{"formula": "full-Heusler MnCo2Si", "xc": "DFT-PBEsol", "lattice constant a [Å]": 5.577, "density [g/cm³]": 7.694, "mean distance to the nearest neighbour [Å]": 2.415, "shortest distance between two atoms [Å]": 2.415, "experimental value": "a = 5.66 Å (L2_1)"}
{"formula": "Tl3AsSe3", "sg": "R3m", "case": "I_Se, site fraction 1/12", "xc": "DFT-r2SCAN", "lattice constant a [Å]": 10.25, "lattice constant c [Å]": 6.995, "mean distance from the doped site to its nearest neighbour [Å]": 3.402, "change in volume per atom [%]": 1.905}
{"formula": "ZnTe", "sg": "F-43m", "case": "B substituting for Zn, 1 in 16", "xc": "DFT-PBE", "lattice constant a [Å]": 6.143, "mean distance from the doped site to its 4 nearest neighbours [Å]": 2.405, "change in volume per atom [%]": -1.727}
{"formula": "matlockite-type BaFI", "sg": "P4/nmm", "case": "Br substituting for I, 1 in 8", "xc": "DFT-PBE", "lattice constant a [Å]": 4.626, "lattice constant c [Å]": 8.374, "mean distance from the doped site to its 18 nearest neighbours [Å]": 3.998, "change in volume per atom [%]": -1.622}
{"formula": "C", "case": "B substituting for C in a sheet, 1 in 54", "xc": "DFT-PBE", "lattice constant a [Å]": 2.474, "height between the outermost atoms [Å]": 0.000, "mean distance from the doped site to its 3 nearest neighbours [Å]": 1.490, "change in area per atom [%]": 0.563}
{"formula": "niobium carbide Nb4C3", "sg": "R-3m", "case": "O_C (site 2 of 2), site fraction 1/12", "xc": "DFT-PBEsol", "lattice constant a [Å]": 3.134, "lattice constant c [Å]": 30.27, "mean distance from the doped site to its 6 nearest neighbours [Å]": 2.305, "change in volume per atom [%]": 0.209}
{"formula": "hafnium tin oxide HfSnO4", "sg": "Cmmm", "case": "Y_Hf, site fraction 1/4", "xc": "DFT-PBE", "lattice constant a [Å]": 6.885, "lattice constant b [Å]": 6.986, "lattice constant c [Å]": 3.260, "mean distance from the doped site to its 6 nearest neighbours [Å]": 2.235, "change in volume per atom [%]": 3.019}
{"formula": "In2TeSe", "sg": "P63mc", "xc": "r2SCAN+D3(BJ)", "lattice constant a [Å]": 4.173, "lattice constant c [Å]": 17.42, "density [g/cm³]": 5.516, "mean distance to the nearest neighbour [Å]": 2.742, "mean spacing of the layers [Å]": 8.710}
{"formula": "titanium tin sulfide TiSn2S6", "sg": "P-3m1", "case": "vanadium atom occupying a Ti lattice site, site fraction 1/4", "xc": "PBE+D3(BJ)", "lattice constant a [Å]": 3.570, "lattice constant c [Å]": 17.13, "mean distance from the doped site to its 6 nearest neighbours [Å]": 2.422, "change in volume per atom [%]": -0.942}
{"formula": "gallium aluminum indium oxide Ga2AlInO6", "sg": "Cm", "xc": "DFT-PBE", "lattice constant a [Å]": 12.73, "lattice constant b [Å]": 3.136, "lattice constant c [Å]": 5.956}
{"formula": "Li2Zn2PAs", "sg": "R3m", "case": "under +1.2% of biaxial strain in the (0001) plane ({111} on the underlying cubic axes)", "xc": "DFT-PBE", "lattice constant a [Å]": 4.196, "lattice constant c [Å]": 20.20}
{"formula": "ZrCuSiAs", "sg": "P4/nmm", "xc": "DFT-PBEsol", "lattice constant a [Å]": 3.639, "lattice constant c [Å]": 9.515, "density [g/cm³]": 6.792, "mean distance to the nearest neighbour [Å]": 2.574, "shortest distance between two atoms [Å]": 2.495, "experimental value": "a = 3.674, c = 9.571 Å (ZrCuSiAs type)"}
{"formula": "tungsten molybdenum selenide W3MoSe8", "sg": "P-6m2", "xc": "rev-vdW-DF2", "lattice constant a [Å]": 3.303, "lattice constant c [Å]": 26.16}
{"formula": "Pb2SnS2Te", "sg": "C2", "xc": "DFT-PBEsol", "lattice constant a [Å]": 7.421, "lattice constant b [Å]": 12.78, "lattice constant c [Å]": 4.241, "density [g/cm³]": 7.293, "mean distance to the nearest neighbour [Å]": 2.927, "mean distance from Te to its 6 nearest neighbours [Å]": 3.118}
{"formula": "Na3VO4", "sg": "I-42m", "xc": "DFT-PBEsol", "lattice constant a [Å]": 4.993, "lattice constant c [Å]": 9.496, "density [g/cm³]": 2.580, "mean distance to the nearest neighbour [Å]": 1.935, "shortest distance between two atoms [Å]": 1.718, "experimental value": "Na3VO4 (cubic): density = 2.722 g/cm³"}
{"formula": "SnSi3O8", "sg": "Cmmm", "case": "N_O (next to 2 Si and 1 Sn), doped with 12.5% nitrogen", "xc": "DFT (LDA)", "lattice constant a [Å]": 6.017, "lattice constant b [Å]": 6.206, "lattice constant c [Å]": 5.669, "mean distance from the doped site to its 3 nearest neighbours [Å]": 1.858, "change in volume per atom [%]": 1.824}